Calculated properties

Within r2SCAN+rVV10, a top Hf atom (originally bonded to 5 O) carrying 3 OCH3 (the surface has 3 H on its O atoms) on adsorbate-free amorphous HfO2 (1.19 nm² cell) (remark: one patch of a glass that a learned potential made) is found to have a Hf Bader charge of 2.70 e, a total Bader charge of the ligands of -2.06 e, a Hf atom outward displacement of 0.28 Å, a shortest Hf-surface bond distance, d_min of 1.96 Å and a residual coordination number of the Hf atom to the surface of 4.

A top Hf atom (originally bonded to 6 F) carrying 4 acac (the surface has 4 F fewer) on amorphous HfF4 model (1.39 nm² cell) was studied in r2SCAN+rVV10 (remark: a state may be metastable; crowded by its periodic images; includes a rearrangement of the surface; one site of one small amorphous model), where its Hf Bader charge equals 2.80 e, its total Bader charge of the ligands equals -2.49 e, its Hf atom outward displacement equals 2.57 Å, its shortest Hf-surface bond distance, d_min equals 2.12 Å and its residual coordination number of the Hf atom to the surface equals 1.